DFT results

NbCoGa2 (P4/mmm), -2% uniaxial strain along [100]; MACE-MPA-0 (machine-learned potential) (remark: without LO-TO splitting); highest phonon wavenumber at q = 0 (without LO–TO splitting) 230 1/cm
Ge3C (R3m, no. 160), ε_[11-20] = -1.5%, uniaxial; r2SCAN; strain averaged over the two transverse directions 0.336 %
WC-type tungsten mononitride, +2% (10-10) biaxial strain, out-of-plane dimension fixed; SevenNet-0 (machine-learned potential) (remark: without LO-TO splitting); highest phonon wavenumber at q = 0 (without LO–TO splitting) 259 1/cm
Mg2HfO4 (C2/m, no. 12); PBEsol; average volume per atom 12.7 Å³/atom